First-principles data

1. TiSi₂(111) (Fddd)/SnO₂(100) (P4₂/mnm), fit 2: r²SCAN+rVV10 (remark: this method failed a lab check: work of separation) work of separation W_sep 2.37 J/m²
2. Fm-3m RbF(100) on I41/a BaWO4(001): r²SCAN+rVV10 work of separation W_sep 0.519 J/m², shortest nearest-neighbor distance across the interface 2.63 Å, interface dipole potential -1.55 eV